We ran kinetic Monte Carlo on r²SCAN (VASP, runs: 128) on O-covered Mo(110) prepared by dosing 114 L of O2 at 400 K and found that its oxygen surface coverage is 0.78 ML.
When O-covered W(110) prepared by dosing 3 L of O2 at 300 K is calculated with kinetic Monte Carlo on BEEF-vdW (VASP), the oxygen surface coverage is 0.53 ML.
When O-covered Rh(111) prepared by dosing 100 L of O2 at 300 K is calculated with kinetic Monte Carlo on r²SCAN (VASP), the oxygen surface coverage is 0.36 ML.
When oxygen on a monolayer of Rh on Pt(111), after 30 L of O2 at 200 K is calculated with kinetic Monte Carlo on r²SCAN (VASP), the oxygen surface coverage is 0.57 ML.
We ran kinetic Monte Carlo on BEEF-vdW (VASP, hop ceiling: 0.3) on O/Rh(1 ML)/Ru(0001) (10 L O2 dosed at 500 K) and found that its oxygen surface coverage is 0.34 ML.
When oxygen on Os(0001), after 30 L of O2 at 200 K is calculated with kinetic Monte Carlo on BEEF-vdW (VASP), the oxygen surface coverage is 0.72 ML.
We ran kinetic Monte Carlo on r²SCAN (VASP) on oxygen on a monolayer of Mo on W(110), after 100 L of O2 at 400 K and found that its oxygen surface coverage is 0.73 ML.
When oxygen on a monolayer of Pt on Ru(0001), after 30 L of O2 at 200 K is calculated with kinetic Monte Carlo on the mean of r²SCAN and BEEF-vdW, the oxygen surface coverage is 0.00 ML.
We ran kinetic Monte Carlo on r²SCAN (VASP) on O-covered Ti(0001) prepared by dosing 10 L of O2 at 450 K and found that its oxygen surface coverage is 0.24 ML.
We ran kinetic Monte Carlo on BEEF-vdW (VASP) on oxygen on a monolayer of Pd on Ru(0001), after 30 L of O2 at 400 K and found that its oxygen surface coverage is 0.00 ML.
We ran kinetic Monte Carlo on BEEF-vdW (Quantum ESPRESSO) on O-covered Co(0001) prepared by dosing 100 L of O2 at 250 K and found that its oxygen surface coverage is 0.33 ML.
We ran kinetic Monte Carlo on BEEF-vdW (Quantum ESPRESSO) on oxygen on Ni(111), after 100 L of O2 at 250 K and found that its oxygen surface coverage is 0.25 ML.
We ran kinetic Monte Carlo on BEEF-vdW (VASP) on adsorbed oxygen on the (0001) face of ruthenium held at a strain of +2% and exposed to 3 L of O2 at T = 400 K and found that its oxygen surface coverage is 0.42 ML.
When oxygen on Ta(110), after 1000 L of O2 at 400 K is calculated with kinetic Monte Carlo on PET-MAD (a learned potential), the oxygen surface coverage is 0.94 ML.
We ran kinetic Monte Carlo on r²SCAN (VASP) on O-covered V(110) prepared by dosing 300 L of O2 at 250 K and found that its oxygen surface coverage is 0.99 ML.